Calculated properties

HfGa2/ZnO(0001) Schottky contact | DFT (r2SCAN) | interface energy: -2.26 J/m²
Sb3Ta/Al2O3 gate stack | DFT (r2SCAN) (remark: a learned potential made the glass) | work function of the parted electrode: 4.486 eV | unrelaxed work of separation: 0.208 J/m²
Mo3Al/HfSiO4 gate stack | DFT (r2SCAN) (remark: a learned potential made the glass) | work function of the parted electrode: 4.099 eV | unrelaxed work of separation: 1.144 J/m²
amorphous Sc0.7Zr0.3O1.65 on Si | dielectric-dependent PBE0 (remark: a learned potential made the glass; this method failed its lab check) | computed insulator gap: 5.825 eV